Computed values

Task: estimate the PBE0-D3(BJ)/SMD//B3LYP-D4 result for Si-Ge bond breaking by HF2⁻(aq) in SiGe modeled as a Si(OH)3-GeH3 cluster (extra explicit waters: 3, etchant: 1 M, mechanism: associative) (remark: this method missed its lab check).
Answer: Gibbs energy of the second intermediate relative to the separated reactants (with the bond broken and a new group on the center, 25 °C) 10.8 kJ/mol